Computed values

DFT-r2SCAN run on CdZn₄S₃Se₂ in R3m finished: average electron effective mass = 0.16 m_e
DFT-PBEsol run on CaOBr in C2/m (remark: doubtful: two programs disagree under PBEsol) finished: average electron effective mass = 1.92 m_e
rVV10 run on ScTeBr in C2/m finished: average electron effective mass = 1.12 m_e
r²SCAN+D3(BJ) run on CuCdI3 in C2/m (remark: doubtful) finished: average electron effective mass = 0.49 m_e